With r2SCAN on r2SCAN+rVV10 geometries, we obtain for a surface Ru atom (bonded to H and 9 Ru; level with the adsorbate-free surface's top heavy atom; one of 4 alike) beside reacted Mo(C6H6)2 (split into C12H10Mo (on Ru) and 2 × H (on Ru)) on clean Ru(0001) surface (coverage 0.99 × 10¹⁴ cm⁻²) (remark: other products may be lower) a Q_Bader of Ru (ground state) of 0.01 e, a Bader charge on Ru in the core-hole state, including the charge of the hole of -0.27 e and a range (max − min) of Ru 3d5/2 shifts over like atoms in the initial-state approximation of 0.08 eV.